coherent epitaxial film of Al0.25Ga0.75N on the (0001) surface of GaN, Ga atom (bonded to 3 N at 1.96 to 2.00 Å; 1.9 Å from the defect's centre; 3.5 Å into the Al0.25Ga0.75N from the interface at the N face (000-1) of GaN) at an N vacancy (charge 0; spin moment 1 μB; 4.1 Å into the Al0.25Ga0.75N from the interface at the N face (000-1) of GaN) in a stack by PBEsol ΔSCF on HSE06 geometries (remark: atoms' shifts narrowly missed their lab check; one small model of the interface; the alloy is an ordered stand-in) => initial-state part of the Ga 2p shift (relative to the same atom without the defect) 0.31 eV, final-state (screening) part of the Ga 2p shift (relative to the same atom without the defect) -0.60 eV
Al2O3/GaN(0001), Ga atom (bonded to 3 N at 1.95 to 1.97 Å and 1 O at 1.96 Å; 5.3 Å from the defect's centre; 0.8 Å into the GaN from the interface at the Ga face (0001) of GaN) at a Ga vacancy (charge 0; spin moment 3 μB; 6.1 Å into the GaN from the interface at the Ga face (0001) of GaN) in a stack by PBEsol ΔSCF on HSE06 geometries (remark: atoms' shifts narrowly missed their lab check; one small model of the interface; the glass has partly ordered) => initial-state part of the Ga 2p shift (relative to the same atom without the defect) 0.00 eV, final-state (screening) part of the Ga 2p shift (relative to the same atom without the defect) -0.09 eV